Compound & Space group & Case & Functional & Remark & Result \\
\hline
SrLaAg$_2$Bi$_2$ & P$\bar{3}$m1, #164 & - & DFT-PBEsol & - & lowest optical phonon at the zone centre (negative if imaginary) 37.47 cm⁻¹ \\
Sc$_3$AlSi$_2$ & Immm, #71 & - & SevenNet-0 (machine-learned potential) & - & lowest optical phonon at the zone centre (negative if imaginary) 104.0 cm⁻¹ \\
NbPdGe & P63/mmc & - & SevenNet-0 (machine-learned potential) & - & lowest optical phonon at the zone centre (negative if imaginary) 89.62 cm⁻¹ \\
GeSi2 & P-3m1 & +3% biaxial strain in the (0001) plane & DFT-PBEsol & - & lowest optical phonon at the zone centre (negative if imaginary) 69.46 cm⁻¹; mean lattice thermal conductivity at 300 K 57.16 W/(m K); lattice thermal conductivity across the c axis at 300 K 63.21 W/(m K); mean lattice thermal conductivity at 300 K with a single isotope of each element 64.31 W/(m K) \\
AlSb & F-43m & -1% uniaxial strain along [110] & hybrid DFT (HSE06) & - & lowest optical phonon at the zone centre (negative if imaginary) 320.7 cm⁻¹ \\
RbKAu$_2$SeS & Amm2, #38 & (001) biaxial strain, ε$_∥$ = +1%, ε$_⊥$ = 0 & DFT-PBEsol & - & lowest optical phonon at the zone centre (negative if imaginary) 20.41 cm⁻¹; mean electronic relative permittivity 4.761; long-wavelength refractive index (mean over directions) 2.182 \\
LiCd2GaS4 & I-42m & on the lattice of LiZn2GaS4 & r2SCAN+D4 & - & lowest optical phonon at the zone centre (negative if imaginary) 53.60 cm⁻¹; mean electronic relative permittivity 5.132; long-wavelength refractive index (mean over directions) 2.265; birefringence (extraordinary less ordinary index) 0.034 \\
Cu2HgSiSe4 & I-42m & - & rev-vdW-DF2 & doubtful: the pseudopotential, basis or grid may have caused an error & lowest optical phonon at the zone centre (negative if imaginary) -62.90 cm⁻¹ \\